First-principles data

α-cristobalite SiO₂(101) with 4.9 Si-H groups per nm², O atom (bonded to O and Si of the surface) of adsorbed atomic O, areal coverage of 0.61 per square nanometer by HSE06 ΔSCF on r²SCAN+rVV10 geometries (remark: its lab check passed, but had no case like this; at best metastable, as a reacted form is lower; a bond of the surface opens; less sure, as electrons probably drifted into a level that the hole pulls down) => core-level O 1s binding energy (from the vacuum level of the adsorbate-free surface, calibrated to one measured line) 538.84 eV, core-level O 1s binding-energy shift (relative to the substrate's own line) 1.21 eV
bare hexagonal La2O3(0001), surface O atom (bonded to 4 La; 0.7 Å below the adsorbate-free surface's top heavy atom) beside intact adsorbed aniline, coverage 0.83 per nm² by HSE06 ΔSCF on r²SCAN+rVV10 geometries (remark: its lab check passed, but had no case like this; a little less sure, as it converged slowly) => core-level O 1s binding energy (from the vacuum level of the adsorbate-free surface, calibrated to one measured line) 532.93 eV
adsorbate-free Ru(0001), O atom (bonded to C, and to Ru of the surface; one of 3 alike) of intact adsorbed Cr(CO)6, areal coverage of 0.99 per square nanometer by r²SCAN ΔSCF on r²SCAN+rVV10 geometries (remark: its lab check passed, but had no case like this; at best metastable, as a reacted form is lower) => core-level O 1s binding energy (from the Fermi level, calibrated to one measured line) 530.82 eV
HfO₂(1̄11) (monoclinic, fluorinated, F coverage 18.3 nm⁻²), O atom (bonded to O and 3 Hf of the surface) of adsorbed atomic O, areal coverage of 0.76 per square nanometer by PBEsol ΔSCF on r²SCAN+rVV10 geometries (remark: its lab check passed, but had no case like this; the surface is metastable, as it has a lower form; a bond of the surface opens; less sure, as electrons probably drifted into a level that the hole pulls down) => core-level O 1s binding energy (from the vacuum level of the adsorbate-free surface, calibrated to one measured line) 540.26 eV, core-level O 1s binding-energy shift (relative to the substrate's own line) 2.43 eV
orthorhombic-phase Hf₀.₅Zr₀.₅O₂ with TiN(111) top and bottom electrodes and 5.6 O atoms added per nm², O atom (bonded to 2 Hf at 2.03 to 2.16 Å and 1 Zr at 2.05 Å; 2.9 Å from the defect's centre; 4.2 Å into the orthorhombic Hf0.5Zr0.5O2 from the electrode's outer plane that the polarization points away from) at Al on Zr's site (3.1 Å into the orthorhombic Hf0.5Zr0.5O2 from the electrode's outer plane that the polarization points away from) in a stack by r²SCAN ΔSCF (remark: atoms' shifts narrowly missed their lab check; one small model of the interface; the oxide has a head-to-head domain wall; the oxide's binding energies are probably too high) => core-level O 1s binding energy (from the Fermi level, calibrated to one measured line) 531.21 eV
bixbyite-phase In₂O₃(111) after hydroxylation, with 3.4 OH/nm² in bridging positions, O atom (in C2H3O2; bonded to C, and to In of the surface) of reacted acetic acid (split into C2H3O2 (on In) and H (on O)), areal coverage of 0.56 per square nanometer by r²SCAN ΔSCF on r²SCAN+rVV10 geometries (remark: other products may be lower) => core-level O 1s binding energy (from the vacuum level of the adsorbate-free surface, calibrated to one measured line) 536.17 eV, core-level O 1s binding-energy shift (relative to the substrate's own line) 2.30 eV, initial-state part of the O 1s shift (relative to the substrate's own line) 0.91 eV, final-state (screening) part of the O 1s shift (relative to the substrate's own line) 1.39 eV
TiN(001)/m-HfO₂(010)/TiN(001) (+3.7 O/nm²), O atom (bonded to 1 Ti at 1.87 Å and 2 Hf at 2.07 to 2.27 Å; 2.0 Å from the defect's centre; 2.1 Å into the monoclinic HfO2(010) from the electrode's outer plane) at a Ti vacancy (in the electrode's outer plane) in a stack by PBEsol ΔSCF on r²SCAN geometries (remark: atoms' shifts narrowly missed their lab check; one small model of the interface; includes a wider rearrangement of the stack; atoms move off their sites; the oxide's binding energies are probably too high) => core-level O 1s binding energy (from the Fermi level, calibrated to one measured line) 530.88 eV
clean InP(110) surface, O atom (bonded to H and C; donating an H bond to O) of intact adsorbed hexafluoroacetylacetone (enol), areal coverage of 0.68 per square nanometer by HSE06 ΔSCF on r²SCAN+rVV10 geometries (remark: its lab check passed, but had no case like this) => core-level O 1s binding energy (from the vacuum level of the adsorbate-free surface, calibrated to one measured line) 537.16 eV
dimerized Ge(100) (2×1) with a monolayer of H, one on each dimer atom, O atom (in Cl2MoO2; bonded to Mo, and to Ge of the surface) of reacted MoO2Cl2 (inserted into a surface Ge-Ge bond), areal coverage of 0.78 per square nanometer by PBEsol ΔSCF on r²SCAN+rVV10 geometries (remark: its lab check passed, but had no case like this; other products may be lower; less sure, as electrons probably drifted into a level that the hole pulls down) => core-level O 1s binding energy (from the vacuum level of the adsorbate-free surface, calibrated to one measured line) 535.84 eV
bare (010)-oriented β-Ga₂O₃ surface, surface O atom (bonded to 2 Ga, and to Si of the adsorbate; 0.1 Å above the adsorbate-free surface's top heavy atom) beside reacted trisilylamine (split into H8NSi3 (on Ga and O) and H (on Ga)), areal coverage of 0.73 per square nanometer by PBEsol ΔSCF on r²SCAN+rVV10 geometries (remark: its lab check passed, but had no case like this; the surface is metastable, as it has a lower form; other products may be lower) => core-level O 1s binding energy (from the vacuum level of the adsorbate-free surface, calibrated to one measured line) 537.62 eV, core-level O 1s binding-energy shift (relative to the substrate's own line) 1.20 eV
clean MgO(100) surface, surface O atom (bonded to 4 Mg, and to Hf of the adsorbate; 0.4 Å above the adsorbate-free surface's top heavy atom) beside intact adsorbed Hf(NEtMe)4, areal coverage of 0.71 per square nanometer by PBEsol ΔSCF on r²SCAN+rVV10 geometries (remark: its lab check passed, but had no case like this) => core-level O 1s binding energy (from the vacuum level of the adsorbate-free surface, calibrated to one measured line) 534.18 eV, core-level O 1s binding-energy shift (relative to the substrate's own line) 0.14 eV
hydroxylated w-ZnO(0001) with a bridging OH coverage of 5.6 nm⁻², surface O atom (bonded to 2 H and Zn; donating an H bond to O; 0.6 Å above the adsorbate-free surface's top heavy atom) beside reacted TaCl5 (split into Cl4Ta (on O and Zn) and Cl (on Zn)), areal coverage of 0.92 per square nanometer by r²SCAN ΔSCF on r²SCAN+rVV10 geometries (remark: its lab check passed, but had no case like this; the slab has an unscreened polarization field; the slab's own field lowers the top's lines by roughly 0.2 eV against the substrate's; other products may be lower) => core-level O 1s binding energy (from the vacuum level of the adsorbate-free surface, calibrated to one measured line) 536.88 eV, core-level O 1s binding-energy shift (relative to the substrate's own line) 3.60 eV, initial-state part of the O 1s shift (relative to the substrate's own line) 1.62 eV